DFT results

monoclinic Ga₂O₃, Ge–Ti complex (Ge_Ga–Ti_Ga), charge +1, spin 1/2, on the Ga site with 4 O at a mean 1.84 Å and the Ga site with 6 O at a mean 2.00 Å, about C1 symmetry, nucleus: Ga with 4 O at 1.83 to 1.87 Å, 3.45 Å from the atom with the most spin / DFT-HSE06 (remark: rough, as it's sensitive to the k-mesh; the isotropic part lacks core polarization) / gallium-69 contact hyperfine constant 15.3 MHz / b(⁶⁹Ga) (axial hf term, A∥ = a + 2b) 0.74 MHz
GaAs, Ga–Ga complex (Ga_As–Ga_As), charge +1, spin 1/2, about Cs symmetry, nucleus: Ga with 2 As at 2.42 Å and 2 Ga at 2.43 to 2.63 Å, 2.63 Å from the atom with the most spin / DFT-HSE06 (remark: the ground state is unsure; the isotropic part lacks core polarization) / gallium-69 contact hyperfine constant -49.5 MHz / b(⁶⁹Ga) (axial hf term, A∥ = a + 2b) -2.33 MHz
GaN, Fe–O complex (Fe_Ga–O_N), charge 0, spin 2, about Cs symmetry, nucleus: Ga with 4 N at 1.92 to 1.96 Å, 3.09 Å from the atom with the most spin, mean of 2 alike / DD-PBE0 on HSE06 geometries (remark: the isotropic part lacks core polarization) / gallium-69 contact hyperfine constant 8.80 MHz / b(⁶⁹Ga) (axial hf term, A∥ = a + 2b) 0.74 MHz
zinc-blende GaP (space group F-43m), O on P's site next to Zn on Ga's site, charge -1, spin 1/2, about Cs symmetry, nucleus: Ga with 4 P at 2.36 to 2.37 Å, 3.94 Å from the atom with the most spin / DD-PBE0 on HSE06 geometries (remark: this charge is never the stable one; the isotropic part lacks core polarization) / gallium-69 contact hyperfine constant 111 MHz / b(⁶⁹Ga) (axial hf term, A∥ = a + 2b) 4.79 MHz